Calculated properties

Formula, Case, Theory, Remark, Result
a-InGaZnO4 (cooling rate 3 K/ps), "O atom (bonded to 1 In, 2 Ga and 1 Zn; 2.87 Å from the defect) at an O vacancy holding one H (charge +1; as H on metal; the missing O was bonded to 2 In and 1 Ga; nearest metals Ga at 1.8 Å, In at 2.0 Å, In at 2.4 Å, Zn at 3.2 Å and Zn at 3.3 Å)", r2SCAN meta-GGA, "not checked against measurements; a learned potential made the glass; without the cell's charged background, about 0.2 eV higher per unit of positive charge; with the core hole its sign may differ", "initial-state oxygen 1s core-electron binding energy minus its mean value in the film without defects 1.02 eV; O 1s binding energy shift in the initial-state approximation, relative to the same atom without the defect 0.16 eV"
amorphous In-Ga-Zn-O (In:Ga:Zn = 1:3:2), "O atom (bonded to 1 In and 3 Zn; 3.01 Å from the defect) at an O vacancy holding two H (charge 0; as two H on metals; the missing O was bonded to 2 In, 1 Ga and 1 Zn; nearest metals In at 1.6 Å, Ga at 1.8 Å, Zn at 2.7 Å, In at 3.3 Å and Ga at 3.8 Å)", r2SCAN meta-GGA, not checked against measurements; a learned potential made the glass; the structure isn't a minimum in HSE06; includes a lasting rearrangement of the glass; with the core hole its sign may differ, "initial-state oxygen 1s core-electron binding energy minus its mean value in the film without defects -0.23 eV; O 1s binding energy shift in the initial-state approximation, relative to the same atom without the defect 0.26 eV"
amorphous In-Ga-Zn-O (In:Ga:Zn = 4:2:3), "Ga atom (with a share of the trapped electrons; neighbours O at 1.85, 1.85 and 1.87 Å; nearest metal In at 2.57 Å; 2.69 Å from the defect) at interstitial H (charge -1; as a hydroxyl; nearest metals Zn at 2.4 Å, Zn at 2.6 Å, Ga at 2.7 Å, In at 2.8 Å and In at 2.8 Å)", r2SCAN meta-GGA, "such values missed their lab check; a learned potential made the glass; metals trap two of the electrons, and in HSE06 such forms are almost never as stable as charge +1; the sign means little, as η is near 1", gallium-71 quadrupolar coupling C_Q 7.2 MHz; EFG asymmetry parameter η 0.69
AlN, "O substitutional on N (ON), charge 0, spin 1/2, about Cs symmetry, nucleus: Al with 3 N at 1.88 to 1.94 Å and 1 O at 2.03 Å, with the most spin, mean of 2 alike", PBEsol on HSE06 geometries, this charge is never the stable one; the isotropic part lacks core polarization, isotropic component of the aluminum-27 hyperfine interaction 188 MHz; b(²⁷Al) = (A_∥ − A_iso)/2 12.8 MHz